Simulation summary

In4AsP3 in Cm by SevenNet-0 (machine-learned potential) => lowest ω_opt(Γ) (< 0 if imaginary) 59.46 cm-1
Au2BaHfSSe3 in No. 1 by BEEF-vdW => enthalpy of formation -1.1 eV per atom
CaFe2Al3 in P4/mmm, on the lattice of CaRu2Al3 by HSE06 hybrid DFT (remark: without LO-TO splitting) => highest Γ-point phonon frequency 331 cm-1
Au2Ti in No. 129 by HSE06 hybrid DFT (remark: doubtful: it includes the strain energy of another functional's geometry) => enthalpy of formation -0.3 eV per atom
MgZn4 in I4/m by MACE-MPA-0 (machine-learned potential) (remark: without LO-TO splitting) => highest Γ-point phonon frequency 215 cm-1
TaMoCo4 in F-43m by r2SCAN meta-GGA (remark: doubtful: a missing or small moment may come from starting with too little spin, or none) => crystallographic density Dx 11.80 g/cm^3, average nearest-neighbor distance 2.467 Å, cell parameter a 6.608 Å, ⟨dNN⟩ (Ta site, 16-fold coordination) 2.770 Å
AuInLiSc in No. 216 by DFT-LDA => enthalpy of formation -0.7 eV per atom
KRbTe in No. 129 by RS-DDH => calculated direct band gap 3.278 eV